Computed values

DFT (r2SCAN) predicts that oxygen vacancy in amorphous Ga–Zn–O (Ga:Zn = 5:1) (32 sampled electron trap sites, E_F at the CBM) (remark: a learned potential made the glass; not checked against measurements) has a fraction of sites where charge state +2 has the lowest formation energy of 28 %.